Simulation summary

- Cd3Hg2S3Se2 [R3m]: Stillinger-Weber (force field) volume 26.1 Å³ per atom
- BiSbSeTe2, freestanding sheet: PBE+rVV10L electron affinity 4.56 eV
- beryllium zinc oxide Be3ZnO4 [I-42m], Zn_{Be}^{0} center (site 2 of 2), under +0.5% of biaxial strain in the (001) plane, 32-atom cell: PBE0@PBE calculated widest gap near the Fermi level 6.726 eV, calculated gap between filled and empty levels 6.726 eV
- ZrHfS2Se2 [P-3m1], Zr_{Hf}^{0} center, 24-atom cell, from the pure elements: PET-OMat-S+D3(BJ) (machine-learned potential) formation energy 0.01 eV
- ordered Al0.75In0.25N [P-43m], Sn_{In} center, 1 in 4: revPBE (remark: doubtful) net spin moment of the cell 0.292 μB, largest spin moment on one atom 0.008 μB
- (101)-oriented ordered Na2S0.5Se0.5 surface [P4/mmm], 7.7 Å film: PBE+D3(BJ) (remark: doubtful: it includes the strain energy of another functional's geometry) surface energy 0.40 J/m²
- Sn4SeSO6 [R3m]: r2SCAN density 5.606 g/cm³, mean distance to the nearest neighbour 2.190 Å, lattice constant a 6.791 Å, lattice constant c 15.17 Å, mean distance from S to its 3 nearest neighbours 2.540 Å, mean distance from Se to its 3 nearest neighbours 2.644 Å
- Ti3Co3SiGe2 [P-6]: SCAN calculated band gap 0.00 eV
- zinc blende gallium antimonide [F-43m]: PET-OMat-S (machine-learned potential) longitudinal speed of sound in a polycrystal 4.023 km/s, transverse speed of sound in a polycrystal 2.382 km/s, elastic Debye temperature 252.8 K [measured: longitudinal speed of sound = 4.3 km/s, transverse speed of sound = 2.52 km/s, Debye temperature = 267 K]
- TiTaN [Cmmm], (100) surface, 10.5 Å film: PET-OMat-S (machine-learned potential) surface energy 2.24 J/m²
- Pb5SSe2Te2 [R3m], (11-20) surface, 4.4 Å film: PBEsol calculated band gap 1.37 eV
- intermetallic PtAu [P4/mmm]: PBE density 19.50 g/cm³, mean distance to the nearest neighbour 2.849 Å, mean distance from Au to its 12 nearest neighbours 2.869 Å, mean distance from Pt to its 12 nearest neighbours 2.869 Å